HSE gives NaIrS2 (R-3m) a calculated lowest direct bandgap of 2.29 eV.